Task: estimate the strained cells' levels (r2SCAN, without spin-orbit coupling) result for ordered BeSn$_{0.5}$Si$_{0.5}$Sb$_{2}$ (space group I$\bar{4}$).
Answer: deformation potential constant E$_{1}$ for electrons 0.9 eV

Q: What does r²SCAN give for Sr$_{3}$Al$_{3}$Ge$_{2}$SbO$_{14}$ (space group P321)?
A: The ρ$_{calc}$ is 4.59 g cm⁻³, the formation energy ΔE$_{cp}$ relative to the most competing phases is -26 meV per atom and the cohesive energy E$_{c}$ is 5.65 eV per atom.